methylated amorphous SiO2 (a model of SiOCH), with 2.8 Si-CH3 and 1.4 OH per nm², reaction O-H* + MoCp2H2 → O-MoH2(C5H5)* + CpH (MoCp2H2 = bis(cyclopentadienyl)dihydridomolybdenum), 1.45 nm² cell, gas at 10 Pa by transition-state theory on ωB97M-V//r2SCAN+rVV10 (remark: r2SCAN+rVV10 missed its lab check on sticking probabilities; one patch of a glass that a learned potential made; the slab may have a lower form) → log10 of the site-normalised net rate (s⁻¹) at 150 °C, parallel reactions not considered -15.8, log10 of the site-normalised net rate (s⁻¹) at 250 °C, parallel reactions not considered -13.1, log10 of the site-normalised net rate (s⁻¹) at 350 °C, parallel reactions not considered -11.3, log10 of the site-normalised net rate (s⁻¹) at 450 °C, parallel reactions not considered -9.9